Computed values

Crystal, Theory, Remark, Common logarithm of the doping limit per cubic centimetre
"SnSe:Na (N_Na = 10^18.85 cm⁻³, T_growth = 460 °C, anion share = 1)", VASP (PBEsol with hybrid band edges), "in holes, at the solubility limit", 19.95
"4H-SiC:Al ([Al] = 10^20.1 cm⁻³, growth temperature 2100 °C, anion share 1)", VASP (PBEsol), "in holes, at the solubility limit", 20.62
"GaAs:Be (N_Be = 10^17.6 cm⁻³, T_growth = 600 °C, anion share = 0.5)", HSE (33% exact exchange) defect and phase energies with PBEsol corrections in mass action, "in holes, at the solubility limit", 19.53
"SnS, doped with 10^18.5 cm⁻³ Tl, grown at 300 °C with anion share 1", VASP (PBEsol with hybrid band edges), "in holes, at the solubility limit", 19.97